First-principles data

compound; space group; case; method; remark; result
IrY2Si; Amm2; uniaxially strained by +2% along [001]; r²SCAN; without LO-TO splitting; ω_max(Γ) 327 cm-1
ceria (CeO2); -; -4.5% (110) biaxial strain, out-of-plane dimension fixed; revTPSS; -; "total energy per atom referenced to zero strain 83.58 meV per atom; average in-plane stress (tensile positive) -24.01 GPa"
SnAl2ZnN4; Pm; -; GGA-PBEsol; -; "transverse wave speed c_T in a polycrystalline solid 4.099 km s⁻¹; Debye temperature from elastic wave velocities 595.8 K"
AlCu2Mo; P63/mmc; -; HISS; -; total magnetic moment per atom 0.5 Bohr magnetons per atom
Rh4W; I4/mmm; -; HSE; -; electronic density of states near the Fermi level (within about 0.2 eV) 0.607 states/eV per atom
AlCuRh; P-3m1; -; SevenNet-0 (machine-learned potential); doubtful: the cell is unstable against strain in DFT; "C44 17.40 GPa; Poisson's ratio from the Hill-averaged bulk and shear moduli 0.428; longitudinal wave velocity of the polycrystalline aggregate 4.953 km s⁻¹; transverse wave speed c_T in a polycrystalline solid 1.756 km s⁻¹; Debye temperature from elastic wave velocities 251.4 K"
CoSiN2; P63/mmc; -; SCAN; -; electronic density of states near the Fermi level (within about 0.2 eV) 0.717 states/eV per atom
TlSbTeO6; P312; under biaxial strain of +1% in the (0001) plane; r²SCAN; -; calculated smallest direct gap 2.298 eV
Ga3InP2Sb2; C2; -; HSE; -; "crystal density 5.107 g/cm³; average nearest-neighbor distance 2.473 Å; unit-cell edge length a 13.07 Å; unit-cell parameter b 5.908 Å; length of lattice vector c 5.917 Å; conventional-cell β 116.4 deg"
V3TaGe2C2; P3m1; -; HSE; without LO-TO splitting; ω_max(Γ) 682 cm-1
BiMgCa2As; Cmc21; -; r²SCAN; -; "crystal density 4.631 g/cm³; average nearest-neighbor distance 2.898 Å; unit-cell edge length a 4.522 Å; unit-cell parameter b 17.40 Å; length of lattice vector c 7.079 Å; average distance from the Bi site to its 6 nearest neighbors 3.121 Å"
Sn2Ir2Sm; I4/mmm; -; r²SCAN; -; "electronic density of states near the Fermi level (within about 0.2 eV) 1.211 states/eV per atom; electron spin polarization in an energy window around E_F 72.72 %; G_H 51.43 GPa; E_Hill 133.5 GPa; C11 179.4 GPa; C12 79.60 GPa"
AlYO3; P63cm; -; r²SCAN; -; maximum zone-centre phonon frequency ω_max of the modelled cell 862.0 cm-1
Sr2KO6I; R-3; -; HSE06+BSE; -; "ground-state direct-exciton binding energy 1.775 eV; index of refraction at 589 nm (excitons included) 1.879"
NiAg2Si; P63/mmc; -; MS-PBEl; -; electronic density of states near the Fermi level (within about 0.2 eV) 0.456 states/eV per atom
Mg4Pt3AuGa2; C2; +1% biaxial strain in the (001) plane; HSE; -; "electronic density of states near the Fermi level (within about 0.2 eV) 0.263 states/eV per atom; total energy per atom referenced to zero strain 1.677 meV per atom; average in-plane stress (tensile positive) 1.579 GPa"
Pd2Pt; Cmcm; -4.5% uniaxial deformation along [001], cell otherwise fixed; AM05; -; electronic density of states near the Fermi level (within about 0.2 eV) 1.810 states/eV per atom
Ti2Rh; I4/mmm; -2.4% biaxial strain in the (001) plane; HISS; -; "average Fermi velocity 5.704 10⁵ m/s; total energy per atom referenced to zero strain 18.66 meV per atom; average in-plane stress (tensile positive) -8.691 GPa"
WNi; P4/mmm; -; GGA-PBEsol; -; bulk modulus B_0 285 GPa
La2CuAl7; P4mm; -; r²SCAN; doubtful: the average over energy may be far from the value at the Fermi level itself, and can even change the other way; electronic density of states near the Fermi level (within about 0.2 eV) 0.361 states/eV per atom
CoPdO2 delafossite; -; under biaxial strain of +2.4% in the (0001) plane; GGA-PBEsol; -; lowest Γ-point phonon frequency excluding acoustic modes (imaginary reported as negative) 161.7 cm-1
Ag3Cu; P-6m2; -; GGA-PBEsol; -; "lowest Γ-point phonon frequency excluding acoustic modes (imaginary reported as negative) 54.90 cm-1; ab-plane electron-phonon resistivity at 300 K 3.146 uOhm cm; phonon-limited resistivity along the c axis at 300 K 3.215 uOhm cm; λ_ep 0.211; electronic mean free path ℓ at 300 K 27.08 nm"
ZnMgSr2; P4mm; -; r²SCAN; -; "crystal density 3.258 g/cm³; average nearest-neighbor distance 3.250 Å; unit-cell edge length a 3.793 Å; length of lattice vector c 9.383 Å; average distance from the Zn site to its 4 nearest neighbors 2.982 Å"
Al5N4P; I-4m2; -; r²SCAN; -; atomic volume 12 Å^3/atom
zinc-blende MgSe; -; under biaxial strain of -0.75% in the (110) plane; PET-MAD-S 1.6 (machine-learned potential); -; atomic volume 26 Å^3/atom
Sn2Ru; I4/mcm; under biaxial strain of +2% in the (110) plane; PET-OMAD-S (machine-learned potential); -; lowest Γ-point phonon frequency excluding acoustic modes (imaginary reported as negative) 71.34 cm-1
CaH4O2Br2; C2/m; -; MACE-MPA-0+D3(BJ) (machine-learned potential); -; E_form -1.6 eV atom⁻¹
Al2GaZnLa; Imm2; -; GGA-PBEsol; -; atomic volume 20 Å^3/atom
ScAlN2; C2/m; under biaxial strain of -3% in the (100) plane; r2SCAN-L; -; atomic volume 9 Å^3/atom
AlTiIrNb; F-43m; -; HSE; not the ground state; bulk modulus B_0 196 GPa
Sn4Cu2Pd; R-3m; -; SevenNet-0 (machine-learned potential); -; "C44 20.44 GPa; Poisson's ratio from the Hill-averaged bulk and shear moduli 0.410; longitudinal wave velocity of the polycrystalline aggregate 3.355 km s⁻¹; transverse wave speed c_T in a polycrystalline solid 1.311 km s⁻¹; Debye temperature from elastic wave velocities 160.0 K"
AlIn2ScN4; R-3m; -; r²SCAN; -; E_form -0.8 eV atom⁻¹